r2SCAN molecular dynamics run on Cl-substituted a-HfO2 that started with 6.7 OH per nm², with 6.7 Cl per nm² replacing OH, recoil ejection of HfCl from the surface, single-trajectory MD, 15.26 eV recoil of the whole HfCl group along the outward surface normal, 2 Hf-O and 3 Hf-Cl bonds to the surface, Hf 2.37 Å below the highest atom, 1.19 nm² cell, 0 K, departing fragment including ligands taken along by the kicked atoms and excluding any that broke off (remark: a learned potential made the glass) finished: rise of the departing fragment at a time of 15.14 fs = 0.55 Å, rise of the departing fragment at a time of 31.43 fs = 1.08 Å, rise of the departing fragment at a time of 48.28 fs = 1.54 Å, rise of the departing fragment at a time of 68.64 fs = 2.01 Å, rise of the departing fragment at a time of 95.64 fs = 2.52 Å, rise of the departing fragment at a time of 126.54 fs = 3.01 Å
r2SCAN molecular dynamics run on rearranged form of amorphous Si3N4 with NH2 and NH, then modified (added HF: 6.9 per nm²), recoil ejection of SiF2(NH2)(NH3) from the surface, kick along the outward normal to the group fragment of 1 Si, 2 F, 2 N and 5 H as a whole, which has 1 Si-N bond to the surface and whose Si lies 1.24 Å below the highest atom, 1.16 nm² cell at 0 K, one trajectory after a recoil of 7.98 eV, the departing fragment being the kicked atoms with any ligands that hung on them, less any that have broken away (remark: may be off, as the trajectory didn't conserve energy well; a learned potential made the glass) finished: rise of the departing fragment at a time of 13.3 fs = 0.50 Å, rise of the departing fragment at a time of 29.8 fs = 1.04 Å, rise of the departing fragment at a time of 49.3 fs = 1.52 Å, rise of the departing fragment at a time of 79.3 fs = 2.00 Å, rise of the departing fragment at a time of 147.06 fs = 2.50 Å, rise of the departing fragment at a time of 243.02 fs = 3.00 Å
r2SCAN molecular dynamics run on α-Al2O3(0001), initially bare, with O replaced by 2 Cl at 5.1 per nm², recoil ejection of AlCl2 from the surface, AlCl2 launched outward along the surface normal with 4.294 eV, all its atoms at one velocity, 2 Al-Cl surface bonds, Al 1.59 Å below the highest atom, 1.37 nm² cell at 0 K, single run, the outgoing fragment being the kicked atoms with any ligands still hanging on, minus any that broke away (remark: may be off, as the trajectory didn't conserve energy well) finished: rise of the departing fragment at a time of 20.04 fs = 0.56 Å, rise of the departing fragment at a time of 41.04 fs = 1.04 Å, rise of the departing fragment at a time of 74.04 fs = 1.51 Å